monoclinic ZrO2 (P21/c) alloyed with Sc and Mo at 12.5% and 6.25% of the metal sites, respectively, σ = 0, single SQS configuration, Zr26Sc4Mo2O64 by LDA -> mean static permittivity (at fixed strain) 20.9, lowest principal static permittivity (at fixed strain) 16.8, middle principal static permittivity (at fixed strain) 21.7, highest principal static permittivity (at fixed strain) 24.1
intermediate species in Sn–O bond rupture via H3PO4 attack on Sn(OH)F2-OSn(OH)3 (a molecular model of SnO2) in aqueous medium, 3 further explicit waters, etchant at 1 mol/L, a path on which the metal first binds the new group; at this point: with the bond whole and a new group other than water on the metal by ωB97M-V/SMD//B3LYP-D4 -> Sn-O Wiberg bond order (bond to the leaving group) 0.40, intrinsic atomic orbital charge on the central Sn 2.06 e, intrinsic atomic orbital charge on the leaving O -0.85 e
O vacancy near the interface of orthorhombic Hf0.5Zr0.5O2(100) on amorphous Al2O3, 0.8 Å into the orthorhombic Hf0.5Zr0.5O2 from interface 1, total charge +1, reaction: H in the O vacancy → the vacancy + H on a nearby anion by HISS (remark: one path at one site in one model; a higher saddle may be missing; the products have a lower arrangement; not checked against measurements) -> reverse barrier 0.57 eV
amorphous oxide with a metal composition of In:Ga:Zn = 1:2:1, Ga atom (bonded to 3 O; to 4 O without the defect; 2.86 Å from the defect) at interstitial H (charge -1; as a hydroxyl; nearest metals Zn at 2.5 Å, Zn at 2.5 Å, Ga at 2.6 Å, Ga at 2.6 Å and Ga at 2.9 Å) by HSE06 on r2SCAN geometries (remark: such values missed their lab check; a learned potential made the glass; metals trap two of the electrons, and in HSE06 such forms are almost never as stable as charge +1; includes a lasting rearrangement of the glass; the sign means little, as η is near 1) -> quadrupole coupling C_Q of ⁷¹Ga -16.9 MHz